Simulation summary

Task: estimate the PET-OMat-S (machine-learned potential) result for In3YLa2Te6 (space group #12).
Answer: incompressibility 27 GPa

Task: estimate the PBEsol result for a neutral vacancy on the strontium sublattice (V(Sr)) in InZn7Sr2 (space group #115) (30-atom supercell, referenced to the pure elements).
Answer: ΔE_f 3.19 eV

Q: What does HISS give for a neutral vacancy on the tellurium sublattice (V(Te)) (site 2 of 7) in Zn2Hg3Cd2Te7 (space group #8) (42-atom supercell) (remark: doubtful)?
A: The calculated largest eigenvalue gap in the neighborhood of the Fermi level is 0.575 eV.

Task: estimate the rVV10 result for a ruthenium-on-platinum substitution (Ru(Pt)) in sudovikovite (PtSe2) (site fraction 1/9).
Answer: energy of substitution 0.51 eV

Q: What does rev-vdW-DF2 give for neutral antisite niobium on the aluminum sublattice (Nb(Al)) in AlNbHf2 (space group #123) (32-atom supercell, referenced to the pure elements) (remark: doubtful: it includes the strain energy of another functional's geometry)?
A: The ΔE_f is 1.59 eV.

Task: estimate the r2SCAN result for VLiRb2F6 (space group #225) (remark: doubtful: the average over energy may be far from the value at the Fermi level itself, and can even change the other way).
Answer: density of states N(E) averaged over approximately E_F ± 0.4 eV 0.418 states/eV per atom

Task: estimate the HSE06 result for an aluminum-on-niobium substitution (Al(Nb)) in anti-NiAs-type NbN (site fraction 1/18).
Answer: density of states N(E) averaged over approximately E_F ± 0.4 eV 0.183 states/eV per atom

Task: estimate the PBEsol result for WMo5TaNb2 (space group #8).
Answer: E_f -0.10 eV atom⁻¹

Task: estimate the HSE06 result for a neutral vacancy on the nitrogen sublattice (V(N)) (site 3 of 5) in Ga8N7P (space group #8) (32-atom supercell, referenced to the pure elements) (remark: doubtful: it includes the strain energy of another functional's geometry).
Answer: ΔE_f 3.36 eV

Q: What does r2SCAN+rVV10 give for the ScLiK2Cl6(100) surface (space group #87) (thickness t = 3.4 Å)?
A: The calculated band gap is 2.54 eV.

Q: What does r2SCAN give for GaZn5Ca6 (space group #65)?
A: The density of states N(E) averaged over approximately E_F ± 0.4 eV is 0.569 states/eV per atom.

Q: What does BEEF-vdW give for the Al5Pd2Ba(010) surface (space group #71) (thickness t = 11.0 Å)?
A: The density of states N(E) averaged over approximately E_F ± 0.2 eV is 0.448 states/eV per atom.

Task: estimate the HSEsol result for a neutral S vacancy (next to 1 Re and 2 Ta) in a sheet of TaMoReS6 (27-atom cell).
Answer: E_vac − E_CBM 4.64 eV

Q: What does SOGGA give for Cu (space group #225)?
A: The density of states N(E) averaged over approximately E_F ± 0.4 eV is 0.298 states/eV per atom.

Task: estimate the AK13 result for NiBe3Mg3O8 (space group #12).
Answer: harmonic mean of the directional hole effective masses 1.583 m₀

Q: What does AM05 give for a neutral interstitial carbon atom (C(i)) in W3VN4 (space group #25) (32-atom supercell)?
A: The density of states N(E) averaged over approximately E_F ± 0.4 eV is 0.439 states/eV per atom.

Q: What does HSE06 give for SnGe5Si2 (space group #6)?
A: The calculated largest eigenvalue gap in the neighborhood of the Fermi level is 0.227 eV and the calculated HOMO-LUMO gap is 0.227 eV.

Q: What does rMS-RPBEl give for the Ir5Ru(100) surface (space group #65) (thickness t = 3.8 Å) (remark: doubtful: it includes the strain energy of another functional's geometry)?
A: The E_surf is 3.26 J/m^2.

Task: estimate the SOGGA result for a neutral Sb vacancy (site 3 of 3) in InAl4Sb5 (space group I-4m2) (30-atom cell, from the pure elements) (remark: doubtful: it includes the strain energy of another functional's geometry).
Answer: ΔE_f 3.40 eV

Task: estimate the PET-MAD-S 1.6+D3(BJ) (machine-learned potential) result for a neutral S-on-Se antisite (site 3 of 3) in HfZrSSe3 (space group P-3m1) (48-atom cell, from the pure elements).
Answer: ΔE_f -0.50 eV

Task: estimate the PBEsol result for the InCuTiMg(110) surface (space group #99) (thickness t = 6.4 Å).
Answer: density of states N(E) averaged over approximately E_F ± 0.2 eV 0.957 states/eV per atom

Task: estimate the MACE-MPA-0 (machine-learned potential) result for Re substituting for Zn in zinc-blende ZnS (space group F-43m) (1 in 16).
Answer: energy of substitution 4.11 eV

Task: estimate the HSE06 result for the FeMn2B2(101) surface (space group #127) (thickness t = 6.4 Å).
Answer: density of states N(E) averaged over approximately E_F ± 0.2 eV 0.297 states/eV per atom, spin polarization ratio near the Fermi energy 6.47 % and largest single-site spin moment (m_max) 3.653 μ_B

Task: estimate the HSE06+D3(BJ) result for an iodine-on-selenium substitution (I(Se)) (next to 3 Pt) in PtZrSe4 (space group #12) (site fraction 1/24) (remark: doubtful: it includes the strain energy of another functional's geometry).
Answer: energy of substitution 0.65 eV